Calculated properties

Q: What does PBEsol+D3(BJ) give for stishovite (SiO2) (space group P42/mnm)?
A: The structural energy difference relative to the P6322 form is -186.3 meV per atom.